DFT results

Crystal & Case & Functional & Remark & Result \\
\hline
a 5-layer stack of BN in Ab Bc Ca Ac Ca stacking & sites lettered from the bottom, anions in capitals & HSE06 on r²SCAN+rVV10 geometries & not checked against measurements & mean electrostatic potential at the atomic positions in layer 2 referenced to that in layer 1 (bottom layer counted first) 133.4 mV; mean electrostatic potential at the atomic positions in layer 3 referenced to that in layer 2 (bottom layer counted first) 117.6 mV; mean electrostatic potential at the atomic positions in layer 4 referenced to that in layer 3 (bottom layer counted first) 1.6 mV; mean electrostatic potential at the atomic positions in layer 5 referenced to that in layer 4 (bottom layer counted first) -21.3 mV \\
a 5-layer stack of WS2 in AbA BaB AcA CbC BcB stacking & sites lettered from the bottom, anions in capitals & HSE06 on r²SCAN+rVV10 geometries & not checked against measurements & mean electrostatic potential at the atomic positions in layer 2 referenced to that in layer 1 (bottom layer counted first) 6.4 mV; mean electrostatic potential at the atomic positions in layer 3 referenced to that in layer 2 (bottom layer counted first) -49.0 mV; mean electrostatic potential at the atomic positions in layer 4 referenced to that in layer 3 (bottom layer counted first) -50.2 mV; mean electrostatic potential at the atomic positions in layer 5 referenced to that in layer 4 (bottom layer counted first) -6.8 mV \\
a 5-layer stack of WSe2 in AbA BcB CbC AcA CbC stacking & sites lettered from the bottom, anions in capitals & HSE06 on r²SCAN+rVV10 geometries & not checked against measurements & mean electrostatic potential at the atomic positions in layer 2 referenced to that in layer 1 (bottom layer counted first) -36.6 mV; mean electrostatic potential at the atomic positions in layer 3 referenced to that in layer 2 (bottom layer counted first) 0.2 mV; mean electrostatic potential at the atomic positions in layer 4 referenced to that in layer 3 (bottom layer counted first) 44.1 mV; mean electrostatic potential at the atomic positions in layer 5 referenced to that in layer 4 (bottom layer counted first) -50.9 mV \\
5-layer stack of MoS2 in AbA CaC AbA BaB AbA stacking & sites lettered from the bottom, anions in capitals & r²SCAN+rVV10 & not checked against measurements & mean electrostatic potential at the atomic positions in layer 2 referenced to that in layer 1 (bottom layer counted first) 62.1 mV; upward e⁻ transfer (layer 1 → layer 2) -1.82 ×10¹² cm⁻²; mean electrostatic potential at the atomic positions in layer 3 referenced to that in layer 2 (bottom layer counted first) -55.8 mV; upward e⁻ transfer (layer 2 → layer 3) 1.80 ×10¹² cm⁻²; mean electrostatic potential at the atomic positions in layer 4 referenced to that in layer 3 (bottom layer counted first) -1.4 mV; upward e⁻ transfer (layer 3 → layer 4) -0.02 ×10¹² cm⁻² \\